Formula & Space group & Case & Theory & Remark & Result \\
\hline
SrCaMg4O6 & C2/m, no. 12 & - & SevenNet-l3i5 (machine-learned potential) & - & average volume per atom 12 A^3/atom \\
Pb7S5SeTe & Cm, no. 8 & neutral missing sulfur atom (VS) (site 3 of 5), relative to the pure elements, supercell of 42 atoms & AM05 & doubtful: it includes the strain energy of another functional's geometry & energy of formation 2.4 eV \\
MgCd2SSe2 & Cmc21, no. 36 & - & r2SCAN & - & enthalpy of formation -1.0 eV/atom \\
Re2S3Se & P-1 & sheet, 2 layers & rev-vdW-DF2 & - & mean nearest-neighbour distance 2.391 Å; separation of the outermost nuclei along the surface normal 9.717 Å; average layer spacing d_avg 6.175 Å \\
TiVGe & Pnma & (001) surface, 4.0 Å film & PBEsol & - & WF 4.5 eV \\
Mn2FeGe & F-43m, no. 216 & - & r2SCAN & doubtful; without LO-TO splitting & highest Γ-point phonon frequency 286 1/cm \\
Mo2S2SeTe & - & phosphorus substitutional on sulfur (PS) (site 1 of 2) in a sheet, on 1 of 12 sublattice sites & r2SCAN & doubtful & WF 5.2 eV \\
BaCu3S3 & R-3 & - & PBEsol & - & N(E) within ~0.4 eV of EF 0.628 states/eV per atom \\
Ta2WB6 & R-3m, no. 166 & - & WC & - & calculated E_gap 0.0 eV \\
mohite (dicopper tin trisulfide) & - & lead substitutional on copper (PbCu) (site 2 of 2), on 1 of 12 sublattice sites & r2SCAN & - & lattice parameter a 6.686 Å; unit-cell parameter b 11.62 Å; lattice constant c 6.861 Å; doped-site bond distance d_avg, averaged over the 4 nearest neighbours 2.798 Å; relative variation of the volume per atom 4.130 % \\
IrZnGa & P-62m & - & r2SCAN+SOC & - & calculated E_gap 0.0 eV \\
BaOsTeO6 & P312 & neutral O interstitial, 27-atom cell & HSE03 & - & calculated width of the largest electronic gap close to EF 1.252 eV; calculated occupied-unoccupied gap 1.252 eV; total magnetization of the cell 2 μB; largest local magnetic moment (spin contribution) 0.612 μB \\
Ba3Sr & P-6m2 & Cs substituting for Ba (next to 12 Ba), 1 in 27 & HSE06 & - & N(E) within ~0.4 eV of EF 1.481 states/eV per atom \\
Fe2PtPdNi4 & P4/mmm & - & PBEsol+DMFT & - & largest long-lived d-shell local moment in the paramagnetic state 2.766 μB; max. d-shell μ_inst 2.916 μB \\
CdZn7SeTe7 & Pm & neutral Zn-on-Te antisite (site 6 of 7), 32-atom cell, from the pure elements & PBEsol & - & energy of formation 2.9 eV \\
GeAs2Te4 & R-3m & B substituting for Ge, 1 in 4 & r2SCAN+rVV10 & - & lattice parameter a 4.119 Å; lattice constant c 39.70 Å; doped-site bond distance d_avg, averaged over the 6 nearest neighbours 2.817 Å; relative variation of the volume per atom 0.277 % \\
Mg19Sn2In3 & P1, no. 1 & long dopant–dopant distance & PBEsol & - & N(E) within ~0.4 eV of EF 0.410 states/eV per atom \\
Ba2MgSn2 & C2/m, no. 12 & - & PBEsol & - & mass density 5.255 g cm⁻³; mean nearest-neighbour distance 3.207 Å; lattice parameter a 12.29 Å; unit-cell parameter b 5.175 Å; lattice constant c 12.23 Å; β (conventional cell) 119.4 ° \\
CrNi2 & I4/mmm, no. 139 & neutral missing chromium atom (VCr), supercell size: 27 atoms & PBEsol & - & N(E) within ~0.4 eV of EF 1.232 states/eV per atom \\
NbTe4 & C2/c & Lu substituting for Nb, 1 in 8 & PBEsol & - & lattice parameter a 9.180 Å; unit-cell parameter b 9.179 Å; lattice constant c 6.886 Å; doped-site bond distance d_avg, averaged over the 8 nearest neighbours 2.993 Å; relative variation of the volume per atom 0.759 % \\
Ni2AuCu & P4mm & (110) surface, 5.7 Å film & BEEF-vdW & - & N(E) within ~0.2 eV of EF 1.138 states/eV per atom; near-EF spin polarization -70.16 %; largest local magnetic moment (spin contribution) 0.597 μB \\
Cs2HgF6(1 1 0) surface & Fm-3m, no. 225 & thickness t = 6.4 Å & mBEEF & doubtful: the cells may be in different spin or electronic states, so their differences needn't come from the stated change & N(E) within ~0.2 eV of EF 0.874 states/eV per atom \\
Cs2PaF7(0 0 1) surface & C2/c, no. 15 & thickness t = 3.5 Å & r2SCAN & - & mean nearest-neighbour distance 2.303 Å; film thickness (nucleus to nucleus) 4.122 Å; shortest interatomic contact 2.089 Å \\
Mo2WPt6Cu3 & Cmmm, no. 65 & - & PBEsol & - & average volume per atom 14 A^3/atom \\
BaMgGa3 & I-4m2, no. 119 & - & PBEsol & - & second-order elastic constant C33 77.59 GPa; second-order elastic constant C44 45.26 GPa; Poisson's ratio (Hill) 0.223; polycrystalline longitudinal elastic wave velocity vl 4.113 km/s; transverse wave speed cT in a polycrystalline solid 2.457 km/s; elastic-constant Debye temperature TD 284.6 K \\
NiAuSn4(0 0 1) surface & P21/c, no. 14 & thickness t = 9.9 Å & HSE06 & doubtful: it includes the strain energy of another functional's geometry & surface formation energy 0.4 J/m2 \\
RbO4I(0 0 1) surface & I41/a, no. 88 & thickness t = 12.9 Å & HSEsol & - & calculated min. direct gap 4.713 eV \\
cesium tetrafluoroaurate & C2/m, no. 12 & cobalt substitutional on gold (CoAu) (site 2 of 2), on 1 of 4 sublattice sites & PBEsol & doubtful: it relaxed to a cell whose proportions differ from the given one's by over 8% & total magnetization of the cell 2 μB; largest local magnetic moment (spin contribution) 1.613 μB \\
cesium dibromoiodide(11-20) surface & R-3m, no. 166 & thickness t = 6.4 Å & HSE06 & - & ionisation energy 7.0 eV \\
Y2Zr2N3(0 0 1) surface & C2/m, no. 12 & thickness t = 5.5 Å & r2SCAN & - & mean nearest-neighbour distance 2.209 Å; film thickness (nucleus to nucleus) 3.667 Å; shortest interatomic contact 2.128 Å \\
W3MoCrN5 & P3m1, no. 156 & bismuth substitutional on molybdenum (BiMo), on 1 of 4 sublattice sites & PBEsol & - & doped-site bond distance d_avg, averaged over the 6 nearest neighbours 2.819 Å; relative variation of the volume per atom 10.64 % \\
strontium zirconium selenide & Pnma, no. 62 & - & PBEsol & - & enthalpy of formation -1.6 eV/atom \\